{"formula": "amorphous In-Zn mixed oxide with a molar In-to-Zn ratio of 1:1", "case": "O atom (neighbours Zn at 1.85 Å (which has 4 O), In at 2.13 Å (6 O), In at 2.19 Å (6 O); 3.82 Å from the defect) at an O vacancy (charge 0; the missing O was bonded to 4 In; nearest metals In at 1.7 Å, In at 2.2 Å, In at 2.3 Å, In at 2.6 Å and Zn at 3.1 Å), 1 eV broadening, energy scale calibrated to ZnO's measured peak", "xc": "r2SCAN with half a core hole", "remark": "not checked against measurements; a learned potential made the glass; includes a lasting rearrangement of the glass", "maximum cross-section σ_max of the 1st of 4 O K-edge absorption peaks [Mb]": 1.02, "X-ray absorption cross-section σ at the 2nd of 4 O K-edge peaks [Mb]": 0.76, "oxygen K-edge X-ray absorption cross section at peak 3 of 4 [Mb]": 0.53, "O K-edge XAS peak cross-section (peak 4 of 4) [Mb]": 0.55}
{"formula": "amorphous In-Ga mixed oxide with a molar In-to-Ga ratio of 1:1", "case": "O atom (neighbours In at 2.03 Å (which has 6 O), In at 2.07 Å (6 O), In at 2.14 Å (6 O)), defect-free, quenched sample 3, 1 eV broadening, energy scale calibrated to ZnO's measured peak", "xc": "r2SCAN with half a core hole", "remark": "not checked against measurements; a learned potential made the glass", "maximum cross-section σ_max of the 1st of 2 O K-edge absorption peaks [Mb]": 1.19, "X-ray absorption cross-section σ at the 2nd of 2 O K-edge peaks [Mb]": 0.93}
{"formula": "InGaZnO₄ (amorphous, low density, 5.24 g/cm³)", "case": "O atom (neighbours Zn at 1.94 Å (which has 4 O), Zn at 1.96 Å (4 O), In at 2.00 Å (4 O); 3.72 Å from the defect) at an O vacancy (charge 0; the missing O was bonded to 1 In, 1 Ga and 1 Zn; nearest metals Zn at 1.7 Å, In at 1.7 Å, Ga at 2.8 Å, In at 3.1 Å and Ga at 3.3 Å), 1 eV broadening, energy scale calibrated to ZnO's measured peak", "xc": "r2SCAN with half a core hole", "remark": "not checked against measurements; a learned potential made the glass", "maximum cross-section σ_max of the 1st of 2 O K-edge absorption peaks [Mb]": 1.19, "X-ray absorption cross-section σ at the 2nd of 2 O K-edge peaks [Mb]": 0.81}
{"formula": "amorphous 1:1:4 indium-gallium-zinc oxide", "case": "O atom (neighbours Ga at 1.82 Å (which has 4 O), Zn at 1.95 Å (4 O), In at 2.16 Å (5 O)), defect-free, quenched sample 3, 1 eV broadening, energy scale calibrated to ZnO's measured peak", "xc": "LAK with a full core hole on r2SCAN geometries", "remark": "not checked against measurements; a learned potential made the glass", "maximum cross-section σ_max of the 1st of 4 O K-edge absorption peaks [Mb]": 0.79, "X-ray absorption cross-section σ at the 2nd of 4 O K-edge peaks [Mb]": 1.14, "oxygen K-edge X-ray absorption cross section at peak 3 of 4 [Mb]": 0.46, "O K-edge XAS peak cross-section (peak 4 of 4) [Mb]": 0.39}
{"formula": "Ga₂O₃ in the amorphous phase", "case": "O atom (neighbours Ga at 1.83 Å (which has 4 O), Ga at 1.87 Å (4 O), Ga at 1.92 Å (5 O)), defect-free, quenched sample 2, 1 eV broadening, energy scale calibrated to ZnO's measured peak", "xc": "r2SCAN with a full core hole", "remark": "not checked against measurements; a learned potential made the glass", "maximum cross-section σ_max of the 1st of 4 O K-edge absorption peaks [Mb]": 1.01, "X-ray absorption cross-section σ at the 2nd of 4 O K-edge peaks [Mb]": 0.92, "oxygen K-edge X-ray absorption cross section at peak 3 of 4 [Mb]": 0.76, "O K-edge XAS peak cross-section (peak 4 of 4) [Mb]": 0.76}
{"formula": "amorphous 1:3:6 indium-gallium-zinc oxide", "case": "O atom (neighbours Ga at 1.88 Å (which has 4 O), Zn at 2.01 Å (4 O), Zn at 2.02 Å (4 O), Ga at 2.10 Å (5 O)), defect-free, quenched sample 2, 1 eV broadening, energy scale calibrated to ZnO's measured peak", "xc": "LAK with a full core hole on r2SCAN geometries", "remark": "not checked against measurements; a learned potential made the glass", "maximum cross-section σ_max of the 1st of 3 O K-edge absorption peaks [Mb]": 1.06, "X-ray absorption cross-section σ at the 2nd of 3 O K-edge peaks [Mb]": 0.77, "oxygen K-edge X-ray absorption cross section at peak 3 of 3 [Mb]": 0.93}
{"formula": "amorphous 4:2:3 indium-gallium-zinc oxide", "case": "O atom (neighbours In at 2.16 Å (which has 5 O), In at 2.17 Å (6 O), In at 2.20 Å (6 O), In at 2.26 Å (6 O)), defect-free, quenched sample 2, 1 eV broadening, energy scale calibrated to ZnO's measured peak", "xc": "r2SCAN with half a core hole", "remark": "not checked against measurements; a learned potential made the glass", "maximum cross-section σ_max of the 1st of 2 O K-edge absorption peaks [Mb]": 0.99, "X-ray absorption cross-section σ at the 2nd of 2 O K-edge peaks [Mb]": 0.93}
{"formula": "amorphous In-Ga-Zn oxide (In:Ga:Zn = 3:1:1)", "case": "O atom (neighbours Ga at 1.86 Å (which has 4 O), In at 2.12 Å (5 O), In at 2.37 Å (6 O); 2.2 Å from the defect) at an O vacancy (charge +2; the missing O was bonded to 2 In and 1 Ga; nearest metals Ga at 1.9 Å, In at 2.2 Å, In at 2.2 Å, In at 3.4 Å and In at 3.8 Å), 1 eV broadening, energy scale calibrated to ZnO's measured peak", "xc": "r2SCAN with half a core hole", "remark": "not checked against measurements; a learned potential made the glass; includes a lasting rearrangement of the glass", "maximum cross-section σ_max of the 1st of 4 O K-edge absorption peaks [Mb]": 1.46, "X-ray absorption cross-section σ at the 2nd of 4 O K-edge peaks [Mb]": 0.72, "oxygen K-edge X-ray absorption cross section at peak 3 of 4 [Mb]": 0.57, "O K-edge XAS peak cross-section (peak 4 of 4) [Mb]": 0.49}
{"formula": "amorphous 4:1:1 indium-gallium-zinc oxide", "case": "O atom (neighbours Ga at 1.97 Å (which has 5 O), Zn at 2.12 Å (5 O), In at 2.19 Å (5 O), In at 2.23 Å (6 O)), defect-free, quenched sample 4, 1 eV broadening, energy scale calibrated to ZnO's measured peak", "xc": "r2SCAN with half a core hole", "remark": "not checked against measurements; a learned potential made the glass", "maximum cross-section σ_max of the 1st of 4 O K-edge absorption peaks [Mb]": 0.69, "X-ray absorption cross-section σ at the 2nd of 4 O K-edge peaks [Mb]": 0.97, "oxygen K-edge X-ray absorption cross section at peak 3 of 4 [Mb]": 1.03, "O K-edge XAS peak cross-section (peak 4 of 4) [Mb]": 0.50}
{"formula": "amorphous 10:1:1 indium-gallium-zinc oxide", "case": "O atom (of a hydroxyl; neighbours In at 2.12 Å (which has 6 O), In at 2.27 Å (5 O), In at 2.31 Å (6 O); H at 1.002 Å; 1.0 Å from the defect) at interstitial H (charge +1; as a hydroxyl; nearest metals In at 2.7 Å, In at 2.7 Å, In at 2.8 Å, In at 2.8 Å and In at 2.9 Å), 1 eV broadening, energy scale calibrated to ZnO's measured peak", "xc": "r2SCAN with half a core hole", "remark": "not checked against measurements; a learned potential made the glass", "maximum cross-section σ_max of the 1st of 2 O K-edge absorption peaks [Mb]": 0.89, "X-ray absorption cross-section σ at the 2nd of 2 O K-edge peaks [Mb]": 1.44}